{"compound": "Sr2Pt2Al", "space_group": "Immm, no. 71", "method": "rev-vdW-DF2", "heat of formation [eV/atom]": -0.87}